Calculations on a Na₂O(111)/MgTe(101̄0) junction with r2SCAN+rVV10 yield a work of separation of 0.47 J m⁻², a shortest interfacial contact distance of 1.88 Å and a potential step due to the interface dipole of -1.53 eV.
With r2SCAN+rVV10 with HSE06 band edges, we obtain for an InN(101̄0)/AlGa₃N₄(010) [wurtzite (11-20)] stack a VBM of InN relative to AlGa₃N₄ of 0.83 eV and a CBM of InN relative to AlGa₃N₄ of -2.22 eV.
Calculations on I4/mmm Pt2Si(112) on F-43m BAs(110) with r2SCAN+rVV10 with HSE06 band edges (remark: this method failed a lab check: a barrier's change between two metals on one substrate) yield an Ec − EF at the interface of 1.38 eV and an EF − Ev at the interface of 0.37 eV.
Calculations on Zr₂Pd on an AlN(0001) substrate with r2SCAN with HSE06 band edges (remark: this method failed its lab check) yield an Ec − EF at the interface of 2.91 eV and an EF − Ev at the interface of 2.70 eV.
Calculations on Al0.4375Ga0.5625As/In0.1875Al0.8125As0.9375P0.0625 on GaAs(001) with HSE06+SOC yield a CBM of In₀.₁₈₇₅Al₀.₈₁₂₅As₀.₉₃₇₅P₀.₀₆₂₅ relative to Al₀.₄₃₇₅Ga₀.₅₆₂₅As of -0.223 eV, a VBM of Al₀.₄₃₇₅Ga₀.₅₆₂₅As relative to In₀.₁₈₇₅Al₀.₈₁₂₅As₀.₉₃₇₅P₀.₀₆₂₅ of 0.182 eV, a theoretical bandgap of Al₀.₄₃₇₅Ga₀.₅₆₂₅As of 1.916 eV and a theoretical bandgap of In₀.₁₈₇₅Al₀.₈₁₂₅As₀.₉₃₇₅P₀.₀₆₂₅ of 1.875 eV.
With r2SCAN with hybrid band edges, we obtain for an a-Tm₀.₅Zn₀.₅O₀.₉₁N₀.₂₃/4H-SiC stack (remark: a learned potential made the glass; this method failed a lab check: barrier for electrons; 4f levels left out) a CBM of Tm₀.₅Zn₀.₅O₀.₉₁N₀.₂₃ relative to 4H-SiC of -0.886 eV.
With HSE06, we obtain for a CuInSe₂(110)/CuGaSe₂(110) stack a VBM of CuInSe₂ relative to CuGaSe₂ of 0.07 eV.
Calculations on Pnma YScO3(001) on Im-3m Nb(110) with r2SCAN+rVV10 (remark: this method missed its lab check) yield a film material's bulk static relative permittivity normal to the interface of 23.9 and a bulk high-frequency dielectric constant of the film material along the film normal of 4.44.